## monoclinic ZrO<sub>2</sub>, lanthanum incorporated on the zirconium sublattice next to germanium incorporated on the zirconium sublattice (LaZr–GeZr), charge 0, spin 1/2, about C1 symmetry, nucleus: Zr with 7 O at 2.06 to 2.21 Å, 2.18 Å from the atom with the most spin
r2SCAN on HSE06 geometries results
remark: a lower, rearranged state exists; the isotropic part lacks core polarization; in a test radical the isotropic part was over 25% off the all-electron value
anisotropic component (A∥ − A<sub>iso</sub>)/2 of the ⁹¹Zr hyperfine tensor: 0.35 MHz

## ZrHfO<sub>4</sub> in Pc, no. 7, silicon incorporated on the hafnium sublattice next to scandium incorporated on the hafnium sublattice (SiHf–ScHf), polar orthorhombic phase, Hf and Zr in alternate (001) planes, charge 0, spin 1/2, about C1 symmetry, nucleus: Zr with 7 O at 2.04 to 2.34 Å, 3.53 Å from the atom with the most spin
DFT-HSE06 results
remark: a lower, rearranged state exists; the isotropic part lacks core polarization
anisotropic component (A∥ − A<sub>iso</sub>)/2 of the ⁹¹Zr hyperfine tensor: -0.18 MHz